DFT (PBE) run on Zr3Si5C8 (P-4, #81), +1.5% biaxial strain in the (100) plane, other dimensions held finished: hole effective mass (harmonic mean over directions) = 0.765 m_0
GLLB-SC run on Sn2Ge2Se3Te (Pm), +1.6% uniaxial strain along [010], other dimensions held finished: hole effective mass (harmonic mean over directions) = 0.336 m_0
GLLB-SC run on Hf3ZrO8 (I-42m, #121) (remark: doubtful) finished: hole effective mass (harmonic mean over directions) = 1.199 m_0
PBEsol+D3(BJ) run on cotunnite-type SrH2 (Pnma, #62) finished: hole effective mass (harmonic mean over directions) = 2.492 m_0
DFT (PBE) run on KAuO2 (Cmcm, #63), +1% uniaxial strain along [001] (remark: doubtful) finished: hole effective mass (harmonic mean over directions) = 2.335 m_0
DFT (PBE) run on Ag2CO3 (P6_3/mmc, #194), on the lattice of Na2CO3 (remark: doubtful) finished: hole effective mass (harmonic mean over directions) = 1.486 m_0
revPBE+D3(BJ) run on CdZn2S3 (P3m1, #156), -1.2% uniaxial strain along [1-100] finished: hole effective mass (harmonic mean over directions) = 0.532 m_0
DFT-LDA run on CsMgBr3 (P6_3/mmc, #194), on the lattice of CsCdBr3 finished: hole effective mass (harmonic mean over directions) = 1.166 m_0
DFT (PBEsol) run on Mg2Zn3S4Se (R3m, #160), +1.5% biaxial strain in the (0001) plane finished: hole effective mass (harmonic mean over directions) = 0.407 m_0, strain energy Es = 3.350 meV per atom, avg. in-plane stress (+ = tension) = 1.737 GPa
r2SCAN+D4 run on Cu2AlGaO4 (Imm2, #44), +1% biaxial strain in the (001) plane (remark: doubtful) finished: hole effective mass (harmonic mean over directions) = 6.913 m_0
DFT (PBEsol) run on Zn3SeTe2 (P3m1, #156) finished: hole effective mass (harmonic mean over directions) = 0.226 m_0
DFT (PBEsol) run on ZrTi3O8 (Cm, #8), +3% biaxial strain in the (010) plane finished: hole effective mass (harmonic mean over directions) = 2.325 m_0, strain energy Es = 16.59 meV per atom, avg. in-plane stress (+ = tension) = 6.887 GPa